Measurements on SiO2 (amorphous) find an ionisation energy of 9.4 eV.
Task: estimate the PBE result for the (100) surface plane of alpha-cristobalite silica (7.6 Å thin film).
Answer: E_vac − E_VBM 7.99 eV